First-principles data

C substituting for Si at the coincidence interface of tetragonal MoSi2(110) with Si-terminated 3C-SiC(111), one solute atom per 0.71 nm², matched at 4:9 surface cells, rotated by 0.1°, SiC strained by -2% and -2.3% by RPBE (remark: not checked against measurements; an idealized interface, with no sites tried inside the SiC; a lower, rearranged form isn't counted; the solute relaxes over 1 Å off that site) → segregation energy at the most stable site, relative to a substitutional site in bulk MoSi2 (negative = favorable segregation) -1.62 eV
Cu on the Si site at the (112)[1-10] symmetric tilt grain boundary in C11b MoSi2, substituting for Si 1.1 Å from the boundary plane, one solute atom per 0.82 nm² by r2SCAN meta-GGA (remark: not checked against measurements) → impurity segregation energy with respect to a substitutional lattice site in bulk MoSi2 (negative if bound) -0.68 eV
Al-for-Si substitution at the CSL interface of tetragonal MoSi2(110) and TiN(111) (Ti-terminated), one solute atom per 0.71 nm², matched at 4:9 surface cells, rotated by 0.1°, TiN strained by 0.9% and 0.6% by RPBE (remark: not checked against measurements; an idealized interface, with no sites tried inside the TiN) → segregation energy at the most stable site, relative to a substitutional site in bulk MoSi2 (negative = favorable segregation) 0.00 eV
S substituting for Mo at the coincidence interface of tetragonal MoSi2(110) with Ti(0001), substituting on the most compressed Mo site, one solute atom per 0.71 nm², matched at 4:9 surface cells, rotated by 0.1°, Ti strained by 2.8% and 2.5% by r2SCAN meta-GGA (remark: not checked against measurements; an idealized interface, with no sites tried inside the Ti) → impurity segregation energy with respect to a substitutional lattice site in bulk MoSi2 (negative if bound) -0.94 eV
S substituting for Si at the coincidence interface of tetragonal MoSi2(110) with N-terminated WC-type TaN(0001), one solute atom per 0.71 nm², matched at 4:9 surface cells, rotated by 0.1°, TaN strained by 2.8% and 2.5% by RPBE (remark: not checked against measurements; an idealized interface, with no sites tried inside the TaN) → segregation energy at the most stable site, relative to a substitutional site in bulk MoSi2 (negative = favorable segregation) -1.42 eV
Cl substituting for Si at the metastable form of the coincidence interface of tetragonal MoSi2(110) with O-terminated α-quartz SiO2(0001), substituting for Si 0.5 Å from the interface plane, towards the SiO2, one solute atom per 1.59 nm², matched at 9:7 surface cells, rotated by 19°, SiO2 strained by 4.4% and 4% by r2SCAN meta-GGA (remark: not checked against measurements; an idealized interface, with no sites tried inside the SiO2; the partner has distorted; the clean interface may be only metastable; the host has moments that may be an artifact; the solute relaxes over 1 Å off that site) → impurity segregation energy with respect to a substitutional lattice site in bulk MoSi2 (negative if bound) -4.13 eV
S substituting for Si at the coincidence interface of tetragonal MoSi2(110) with bcc Ta(110), substituting on the most open Si site, one solute atom per 1.06 nm², matched at 3:7 surface cells, rotated by 24.7°, Ta strained by 1.4% and -3.1% by r2SCAN meta-GGA (remark: not checked against measurements; an idealized interface, with no sites tried inside the Ta) → impurity segregation energy with respect to a substitutional lattice site in bulk MoSi2 (negative if bound) -1.01 eV
S substituting for Si at the coincidence interface of tetragonal MoSi2(110) with N-terminated wurtzite AlN(000-1), one solute atom per 0.71 nm², matched at 4:9 surface cells, rotated by 0.1°, AlN strained by -2.8% and -3.1% by RPBE (remark: not checked against measurements; an idealized interface, with no sites tried inside the AlN) → segregation energy at the most stable site, relative to a substitutional site in bulk MoSi2 (negative = favorable segregation) -1.27 eV
S substituting for Si at the coincidence interface of tetragonal MoSi2(110) with Ru(0001), one solute atom per 1.24 nm², matched at 7:19 surface cells, rotated by 4.2°, Ru strained by 1.6% and 1.3% by RPBE (remark: not checked against measurements; an idealized interface, with no sites tried inside the Ru) → segregation energy at the most stable site, relative to a substitutional site in bulk MoSi2 (negative = favorable segregation) -1.18 eV
B substituting for Si at the coincidence interface of tetragonal MoSi2(110) with β-Si3N4(0001), substituting on the most open Si site, one solute atom per 0.53 nm², matched at 3:1 surface cells, rotated by 29.9°, Si3N4 strained by 3.1% and 2.8% by r2SCAN meta-GGA (remark: not checked against measurements; an idealized interface, with no sites tried inside the Si3N4) → impurity segregation energy with respect to a substitutional lattice site in bulk MoSi2 (negative if bound) -0.28 eV
Mo substituting for Si at the coincidence interface of tetragonal MoSi2(110) with two sheets of graphene, substituting on the most compressed Si site, one antisite atom per 0.71 nm², matched at 4:13 surface cells, rotated by 13.9°, graphene strained by 2.1% and 1.8% by r2SCAN+rVV10 (remark: not checked against measurements; an idealized interface, with no sites tried inside the graphene) → impurity segregation energy with respect to a substitutional lattice site in bulk MoSi2 (negative if bound) -0.99 eV